Simulation summary

CaCu(AsO4)(OH) (P212121) by r2SCAN meta-GGA => enthalpy of formation -1.76 eV/atom